DFT results

crystal, symmetry, case, method, remark, result
"Pca2₁ ZrO2 with 6.25% Sc on cation sites, compensated by vacancies on 1.56% of O sites", -, "(001) film, +2% biaxial strain, Zr30Sc2O63 SQS cell, homogeneous polarization switching with polar and spacer layers interchanged", r²SCAN+rVV10, not checked against measurements; the path passes a structure below both polar states, polarization switching barrier 20.7 meV per formula unit
"Zr(NMe2)4 adsorbed on hydroxylated anatase TiO2(001), with 4.7 terminal OH per nm²", -, associative (non-dissociative) adsorption at 0.78 nm⁻², r²SCAN+rVV10, "the real surface's reconstruction is left out; at best metastable, as a reacted form is lower in r2SCAN+rVV10", "shortest adsorbate–surface Zr–O distance 2.19 angstrom; shortest adsorbate–surface N–Ti distance 2.12 angstrom; largest Zr-N bond length change, adsorbed minus free molecule 0.182 angstrom; largest C-N bond length change, adsorbed minus free molecule 0.030 angstrom; largest C-H bond length change, adsorbed minus free molecule -0.011 angstrom"
vapor-phase ligand metathesis of MoI4 with BH3 giving MoHI3 and BH2I, -, -, collision-limit rate theory on r²SCAN-D4//ωB97X-D3(BJ), "not checked against measurements; no saddle was found, and the real rate may be far lower", "upper limit to log₁₀ k at 100 °C (high-pressure limit, k in cm³ molecule⁻¹ s⁻¹) -15.3; upper limit to log₁₀ k at 200 °C (high-pressure limit, k in cm³ molecule⁻¹ s⁻¹) -13.5; upper limit to log₁₀ k at 300 °C (high-pressure limit, k in cm³ molecule⁻¹ s⁻¹) -12.3; upper limit to log₁₀ k at 400 °C (high-pressure limit, k in cm³ molecule⁻¹ s⁻¹) -11.5"
Au, Fm-3m, Pt on Au's site at the intrinsic stacking fault on (111), PBEsol on rescaled r²SCAN geometries (VASP), not checked against measurements, "E_seg at the site nearest the fault plane, negative for binding 0.062 eV; segregation energy at the lowest-energy site near the fault (negative = bound) 0.007 eV"
clean TiN(100) surface, -, "reaction [C2H2N3]* + Ru(tmm)(CO)3 → [C2H2N3]Ru(tmm)(CO)2* + CO (Ru(tmm)(CO)3 = tricarbonyl(trimethylenemethane)ruthenium) at a full inhibitor layer of 1,2,4-triazole (bound by triazole → C2H2N3* + ½ H2; 5.6 per nm²), cell footprint 1.78 nm², gas pressure set to 10 Pa", transition-state theory on optB88-vdW//r²SCAN+rVV10, not checked against measurements; with estimated vibrations, Arrhenius activation energy for product desorption into the gas phase at 250 °C 0.33 eV; log10 of the first-order rate constant for desorption of the gaseous product in s⁻¹ at 250 °C 12.6
MoO2 adsorbed on Mo(110) already carrying 10.7 O adatoms per square nanometre, -, lateral cell area: 1.12 nm², rev-vdW-DF2, "the layer rearranges into a higher form than its reference, and a lower one may exist; the layer has a lower arrangement that the search missed", "shortest bond from adsorbate Mo to surface Mo 2.56 angstrom; shortest O-Mo distance (adsorbate O, surface Mo) 2.11 angstrom; longest Mo-O bond length in the adsorbate 2.03 angstrom"
AlI2 on Al-terminated Al3Ta(110), -, -, RPBE//rev-vdW-DF2, the same calculation in rev-vdW-DF2 missed its lab check, "E_f [reference phases: Al(s), HI(g), H2(g)] -2.66 eV"
Ru(0001) with 1.0 F per nm² on its terrace, -, "etch step *RuO3 + *F → RuO3F(g) (the Ru is an adatom, and takes F from the terrace), 1.01 nm² cell", r²SCAN+rVV10, other bonds change too; the open-shell product is less sure, ZPE correction to the reaction energy with products fully separated -0.02 eV
gaseous GeMeCl3, -, name: trichloro(methyl)germane, binary-encounter-Bethe (BEB) theory on Hartree-Fock orbitals with an ωB97M-V threshold, not checked against measurements, electron-impact ionisation rate coefficient for Maxwellian electrons at kT = 2 eV 1.8e-16 m³/s; electron-impact ionisation rate coefficient for Maxwellian electrons at kT = 3 eV 2e-15 m³/s; electron-impact ionisation rate coefficient for Maxwellian electrons at kT = 5 eV 1.6e-14 m³/s; electron-impact ionisation rate coefficient for Maxwellian electrons at kT = 10 eV 9.4e-14 m³/s
otherwise H-terminated Si(110), -, "band of the Si-H stretch of SiH bonded to Ge and two Si (one mode per cell) at the reacting site after the step SiH2Cl* → SiH* + HCl(g) (at two bonded surface atoms (Ge-SiH2Cl and Ge-H)), A_cell = 1.3 nm²", DFT-PBEsol, the product may have lower forms, harmonic frequency ω 2079 cm⁻¹
MgCp2 adsorbed on bare rutile SnO2(110), -, "coverage 0.78 per nm², intact", HSE06-D3//r²SCAN+rVV10, "not checked against measurements; partly dissociated, with a bond stretched by over 18%; depends on the slab's thickness", Ead (negative values indicate attraction to the surface) -3.49 eV
splitting of adsorbed SiF2 into adsorbed SiF and one fluorine adatom on the silicon-terminated (10-11) plane of hexagonal MoSi2, -, -, RPBE//rev-vdW-DF2, -, "ETS − EIS, with the adsorbed reactant as initial state 0.40 eV; transition-state energy relative to the gas-phase reactant -1.25 eV"
monoclinic HfO2, P21/c, "Zr on Hf's site next to interstitial O, charge -2, atom: Zr with 8 O at 2.08 to 2.52 Å, part of the defect", r²SCAN ΔSCF, "such values missed their lab check, which had only other elements; less sure, as charge may have moved towards the hole", Zr 3d core-level shift with respect to Zr_Hf in the 0 charge state -0.47 eV; Zr 3d XPS shift due to final-state effects (referenced to zirconium substituting for hafnium in the 0 charge state) -0.11 eV
niobium nitride (Nb2N), P-31m, "copper diffusion by exchange with a vacancy, substitutional on the Nb site, paired with a Nb vacancy, chemical potentials limited by the elemental phases or spontaneous vacancy formation, competing compounds neglected", optB86b-vdW on r²SCAN geometries, the same calculation in r2SCAN missed its lab check; diffusion in real samples may be far faster, "Ea for diffusion, equilibrium cv, Nb-rich 5.68 eV; Ea for diffusion, equilibrium cv, N-rich 4.10 eV"
polar orthorhombic (Pca21) Hf0.5Zr0.5O2 with Ba on 6.25% of the cation sites and compensating vacancies on 3.12% of the O sites, -, "(001) film at +2% biaxial strain, one quasi-random Hf15Zr15Ba2O62 cell, single domain, axis 1 the long one and 3 along the polarization as counted from fluorite", DFT-PBEsol, not checked against measurements, elastic tensor component C11 218 GPa; elastic tensor component C22 284 GPa; elastic tensor component C33 294 GPa; elastic tensor component C23 81 GPa; elastic tensor component C13 62 GPa; elastic tensor component C12 54 GPa
"wz-AlN:Zn,Ti with 8.33% Zn and 8.33% Ti as percentages of all cation sites", -, "film orientation (0001), 0% biaxial strain, Al40Zn4Ti4N48 simulation cell, one quasi-random structure", r²SCAN+rVV10, -, "mean BEC of Al perpendicular to c 2.60 e; mean Z*∥(Al), parallel to c 2.75 e; mean BEC of Zn perpendicular to c 1.77 e; mean Z*∥(Zn), parallel to c 2.06 e; mean BEC of Ti perpendicular to c 3.39 e; mean Z*∥(Ti), parallel to c 4.08 e"
ZrO2 in the antipolar Pbca structure with a cation-site Ti doping level of 18.8%, -, "zero pressure, one Zr26Ti6O64 SQS", DFT (LDA), not checked against measurements, relative energy with respect to the ferroelectric Pca2_1 phase -7.2 meV per formula unit
the gas-phase dissociative ionization e⁻ + GeCl2(OH)2 → GeCl2(OH) + OH⁺ + 2 e⁻, -, -, ωB97M-V//ωB97X-D3(BJ), not checked against measurements, thermodynamic energy threshold E_thr at 0 K 17.18 eV
amorphous In2O3 (a-In2O3), -, "In atom (bonded to 5 O at 2.02 to 2.60 Å), melt-quench model no. 1, without defects", DFT-r2SCAN, "such values missed their lab check, which had only other elements; a learned potential made the glass; the sign means little, as η is near 1", C_Q(¹¹⁵In) -315 MHz; electric field gradient asymmetry parameter 0.98
gas-phase reaction ScBr3 + H2O → ScBr2(OH) + HBr, -, -, transition-state theory on r²SCAN-D4//PBE0-D3(BJ), not checked against measurements; the saddle lies below the separated products; the reactants first form a complex; the barrier from the reactants' complex may be much higher, "log10(k_obs/s⁻¹) under pseudo-first-order conditions, 100 Pa co-reactant, 200 °C 4.5; log10(k_obs/s⁻¹) under pseudo-first-order conditions, 100 Pa co-reactant, 300 °C 5.1; log10(k_obs/s⁻¹) under pseudo-first-order conditions, 100 Pa co-reactant, 400 °C 5.5"
tetragonal GeO2, -, point defect Na_i, DD-RSH-CAM, -, Na–O nearest-neighbour bond length for charge +1 1.91 angstrom
C-type Y2O3, -, "(H_i–N_O) defect complex, lowest-energy configuration for each charge state", DFT-r2SCAN, the pair may not be bound; not checked against measurements, "relaxation volume at charge -2, Fermi level at the top of the valence band 8.3 Å³; defect relaxation volume in charge state -2 at EF = E_CBM -0.4 Å³; minimum dE_f/dε over defect orientations for biaxial tensile strain in the (001) plane, q = -2, EF at the VBM -79 meV/%; max. slope of formation energy vs. (001) biaxial tensile strain across orientational variants of the defect, q = -2, EF = VBM -74 meV/%; dE_f/dε for uniaxial stress ∥ [110] (ε > 0 in tension, q = -2, EF = E_VBM, min. over orientations) -49 meV/%; max ∂E_form/∂ε for [110] uniaxial stress, tension positive, maximum taken over orientations, charge state q = -2, εF = VBM -11 meV/%"
indium antimonide (InSb), F-43m, "Sb-site Te at the (111) ISF, net charge +1 e", r²SCAN (VASP), not checked against measurements; uncertain by about 0.005 eV from the potential step across the fault, "dopant segregation energy at the site closest to the fault plane, taken from the side of the polar fault with the lower dopant energy, negative values meaning segregation is favored -0.023 eV"
gas-phase reaction Ru(allyl)2(cod) + H2 → Ru(allyl)H(cod) + propene, -, "cod: 1,5-cyclooctadiene", r²SCAN-D4//PBE0-D3(BJ), not checked against measurements; oxidative addition wasn't searched, "Δ‡H (one step, 298 K, from separated reactants) 108.2 kJ mol⁻¹"